DFT results

Q: What does PBE0-D3(BJ)//ωB97X-D3(BJ) give for the gas-phase dissociative ionization e⁻ + AlMeCl → AlMe⁺ + Cl + 2 e⁻ (remark: not checked against measurements)?
A: The thermochemical threshold energy at 0 K is 11.38 eV.

Task: estimate the CCSD(T)//ωB97X-D3(BJ) result for the gas-phase dissociative ionization e⁻ + CF3COMe → CH3C(O)CF2⁺ + F + 2 e⁻ (parent molecule: 1,1,1-trifluoroacetone).
Answer: thermochemical threshold energy at 0 K 13.69 eV

Q: What does r2SCAN-D4//ωB97X-D3(BJ) give for the gas-phase DEA reaction VH₄ + e⁻ → VH₃ + H⁻ (remark: not checked against measurements)?
A: The thermochemical threshold energy at 0 K is 1.12 eV.

Q: What does ωB97M-V//ωB97X-D3(BJ) give for the gas-phase dissociative electron attachment e⁻ + CF3Cl → CF3 + Cl⁻ (remark: not checked against measurements)?
A: The thermochemical threshold energy at 0 K is 0.19 eV.

Q: What does B2GP-PLYP-D3(BJ)//ωB97X-D3(BJ) give for the gas-phase DEA reaction BBrI + e⁻ → BI + Br⁻ (remark: not checked against measurements)?
A: The thermochemical threshold energy at 0 K is -0.20 eV.

Task: estimate the ωB97M-V//ωB97X-D3(BJ) result for electron-impact ion-pair formation from gas-phase TaClBr₂ giving TaClBr⁺ and Br⁻ (remark: not checked against measurements; a ground state's spin is unsure).
Answer: thermochemical threshold energy at 0 K 8.46 eV

Q: What does B2GP-PLYP-D3(BJ)//ωB97X-D3(BJ) give for the gas-phase dissociative ionization e⁻ + GaMe(nBu) → GaMe + nBu⁺ (rearranged) + 2 e⁻ (remark: not checked against measurements)?
A: The thermochemical threshold energy at 0 K is 8.29 eV.

Task: estimate the B2GP-PLYP-D3(BJ)//ωB97X-D3(BJ) result for the gas-phase dissociative electron attachment e⁻ + AlMe2(CH2tBu) → AlMe2⁻ + CH2tBu (remark: not checked against measurements).
Answer: thermochemical threshold energy at 0 K 2.51 eV

Task: estimate the ωB97M-V//ωB97X-D3(BJ) result for the gas-phase dissociative electron attachment e⁻ + SnH2(SiH3) → SnH2⁻ + SiH3 (remark: not checked against measurements).
Answer: thermochemical threshold energy at 0 K 0.61 eV

Q: What does r2SCAN-D4//ωB97X-D3(BJ) give for the gas-phase dissociative electron attachment e⁻ + NOI → NO + I⁻ (remark: not checked against measurements)?
A: The thermochemical threshold energy at 0 K is -2.00 eV.

Task: estimate the PBE0-D3(BJ)//ωB97X-D3(BJ) result for the gas-phase dissociative electron attachment e⁻ + MoOCl(OMe) → MoO(OMe) + Cl⁻ (remark: not checked against measurements).
Answer: thermochemical threshold energy at 0 K 0.77 eV

Task: estimate the PBE0-D3(BJ)//ωB97X-D3(BJ) result for the gas-phase dissociative ionization e⁻ + MoClBr3 → MoBr3⁺ + Cl + 2 e⁻ (remark: not checked against measurements).
Answer: thermochemical threshold energy at 0 K 12.11 eV